Computed values

Within AM05, BaBi2Al2O7 in R32 (+1.5% biaxial (0001) strain at constant perpendicular cell length) is found to have a calculated band gap Eg of 3.24 eV. Within LDA, Nb2WMo in P4/mmm is found to have a calculated band gap Eg of 0.00 eV. Within optB86b-vdW, Hf3ZrSe8 in P-3m1 is found to have a calculated band gap Eg of 0.38 eV. Within RS-DDH, Sn2O3 in P2_1/c (ε_biax = -0.75% in the (001) plane) is found to have a calculated band gap Eg of 2.29 eV.